Q: What does HSE06 ΔSCF on r²SCAN geometries give for indium gallium oxide (amorphous, 1 In per 5 Ga) (pristine structure from quench run 8) (remark: such values missed their lab check; a learned potential made the glass)?
A: The Δ(ΔBE) vs. crystalline In2O3 (mean O 1s BE minus mean In 3d BE) is 0.27 eV and the change in the average O 1s − Ga 2p binding energy difference relative to crystalline β-Ga2O3 is -0.17 eV.

Task: estimate the optB88-vdW//rev-vdW-DF2 result for Ni(dmap)2 adsorbed on Ni/Si-terminated NiSi(010) (axes b < a < c) (dmap: 1-dimethylamino-2-propoxide) (remark: the same calculation in rev-vdW-DF2 missed its lab check; some starts fell apart, so it may be short-lived).
Answer: E_ad (negative = bound) -3.82 eV and formation energy with Ni(s), CH4(g), H2O(g), NH3(g) and H2(g) as reference species 5.74 eV

Q: What does DFT (PBEsol) give for the band of the Si-O stretch of OH bonded to Si (the lower in wavenumber of 2 such; one mode per cell) at the reacting site after the step O-SiMe3* + SiH(NMe2)3 → O-SiH(NMe2)2* + SiMe3(NMe2) (earlier: SiMe3(NMe2) binds at O-H and loses NMe2 as HNMe2) on SiO2(101) (α-cristobalite, 4.9 single silanols/nm²) (cell area 1.6 nm²) (remark: not checked against measurements; the product may have lower forms; rough, from few k-points)?
A: The per-cell infrared absorption intensity summed over x and y in the surface plane is 170 km/mol.

Task: estimate the PBEsol on r²SCAN geometries result for a zinc-on-boron substitution in ZrB2 (zirconium boride) [P6/mmm] (rich limits set by the pure elements or spontaneous vacancies, ignoring other compounds) (remark: not checked against measurements; may not be converged with the cell's size).
Answer: Zn impurity formation energy in the Zr-rich limit, referenced to bulk Zn 1.26 eV and Zn impurity formation energy in the B-rich limit, referenced to bulk Zn 2.88 eV